Simulation summary

- orthorhombic ReVMo2Te8 in Imm2, #44: r2SCAN+rVV10 m_e* 1.00 m_0
- Li5HF4 in R-3m, +3% biaxial strain in the (0001) plane: mBJ harmonic average of the effective mass of holes over crystal directions 3.089 m_0